Calculated properties

At the r2SCAN+U level, the neutral Vac_O defect in Li4Ni2O10Si3 (C2/c) shows a change in total cell magnetization due to one vacancy of 0.00 μ_B. According to r2SCAN+U, a neutral O vacancy in Sr2Ca2MnFe3O12 (Pm) has a change in total cell magnetization due to one vacancy of 1.99 μ_B. According to r2SCAN meta-GGA, the neutral Vac_O defect in Li2NiSiO4 (lithium nickel orthosilicate) (Pmn21) has a change in total cell magnetization due to one vacancy of 0.00 μ_B. At the r2SCAN meta-GGA level, the neutral Vac_Pt defect in PtSnTe (Pca21) shows a change in total cell magnetization due to one vacancy of 0.00 μ_B. At the r2SCAN+rVV10 level, a neutral Se vacancy in Ge2Se3 (R-3m) shows a change in total cell magnetization due to one vacancy of 0.00 μ_B. At the r2SCAN meta-GGA level, the neutral Vac_Sr defect in SrZnO2 (strontium zincate) (Pnma) shows a change in total cell magnetization due to one vacancy of 0.18 μ_B. According to r2SCAN meta-GGA, the neutral Vac_N defect in N2NbZr3 (Cmcm) has a change in total cell magnetization due to one vacancy of 0.00 μ_B. At the r2SCAN meta-GGA level, the neutral Vac_Na defect in AuNaSn (Pnma) shows a change in total cell magnetization due to one vacancy of 0.00 μ_B. According to r2SCAN meta-GGA, the neutral Vac_O defect in BiCa2O6P (Cmc21) has a change in total cell magnetization due to one vacancy of 0.00 μ_B. At the r2SCAN+rVV10 level, the neutral Vac_Mn defect in F6Mg2Mn (P42/mnm) shows a change in total cell magnetization due to one vacancy of -7 μ_B. According to r2SCAN meta-GGA, a neutral Ca vacancy in Ca2Sb2O7 (Imma) has a change in total cell magnetization due to one vacancy of 2 μ_B. According to r2SCAN meta-GGA, the neutral Vac_Nb defect in double perovskite strontium aluminum niobate has a change in total cell magnetization due to one vacancy of 1 μ_B. According to r2SCAN meta-GGA, a neutral Sr vacancy in SrPdGa3 (Cmcm) has a change in total cell magnetization due to one vacancy of 0.00 μ_B. At the r2SCAN meta-GGA level, the neutral Vac_Si defect in GeHoSi (Cmcm) (remark: 4f moments left out) shows a change in total cell magnetization due to one vacancy of 0.00 μ_B. According to r2SCAN+rVV10, the neutral Vac_Hg defect in ordered Hg0.4Cd0.4Zn0.2Te (I-4m2) has a change in total cell magnetization due to one vacancy of 0.00 μ_B. According to r2SCAN+rVV10, the neutral Vac_Al defect in AlTeY2 (Cmcm) has a change in total cell magnetization due to one vacancy of 0.00 μ_B. According to r2SCAN+U, a neutral O vacancy in Mn(NO3)2 (Pa-3) has a change in total cell magnetization due to one vacancy of 0.00 μ_B. According to r2SCAN+rVV10, the neutral Vac_Bi defect in BiFeS5Sr2 (Pnma) has a change in total cell magnetization due to one vacancy of 1 μ_B. According to r2SCAN+rVV10, a neutral Cu vacancy in BaCuTe2 (P4/nmm) has a change in total cell magnetization due to one vacancy of 0.00 μ_B. At the r2SCAN meta-GGA level, a neutral Fe vacancy in L10 FePd (P4/mmm) shows a change in total cell magnetization due to one vacancy of -3.04 μ_B. At the r2SCAN meta-GGA level, the neutral Vac_Ni defect in IrNiSr (Imma) shows a change in total cell magnetization due to one vacancy of -0.18 μ_B. At the r2SCAN+U level, the neutral Va_V defect in orthorhombic chromium orthovanadate shows a change in total cell magnetization due to one vacancy of 1 μ_B. At the r2SCAN+rVV10 level, the neutral Vac_Cd defect in CdInSbTe (Pmm2) (remark: unsure) shows a change in total cell magnetization due to one vacancy of 0.00 μ_B. At the r2SCAN meta-GGA level, a neutral S vacancy in AgPd3S4 (P42/m) shows a change in total cell magnetization due to one vacancy of 0.00 μ_B. At the r2SCAN meta-GGA level, a neutral W vacancy in RbLaW2O8 (C2/m) shows a change in total cell magnetization due to one vacancy of 0.00 μ_B. At the r2SCAN+U level, the neutral Vac_O defect in LuO4W (P2/c) shows a change in total cell magnetization due to one vacancy of 2 μ_B. According to r2SCAN+rVV10, the neutral Vac_I defect in AgAuI4 (C2/c) has a change in total cell magnetization due to one vacancy of 1 μ_B. According to r2SCAN+rVV10, the neutral Vac_Cl defect in AuCl3La4 (R-3m) has a change in total cell magnetization due to one vacancy of 0.00 μ_B. According to r2SCAN+rVV10, the neutral Vac_Te defect in Al5Sb3Te3 (Cm) has a change in total cell magnetization due to one vacancy of 0.00 μ_B. According to r2SCAN meta-GGA, a neutral N vacancy in ScNbN2 (Pnma) has a change in total cell magnetization due to one vacancy of 0.00 μ_B. At the r2SCAN meta-GGA level, a neutral S vacancy in Sc6SiS4 (Cmcm) shows a change in total cell magnetization due to one vacancy of 0.00 μ_B. At the r2SCAN meta-GGA level, the neutral Vac_Sr defect in Ag2Sr5 (C2/c) shows a change in total cell magnetization due to one vacancy of -1.7 μ_B.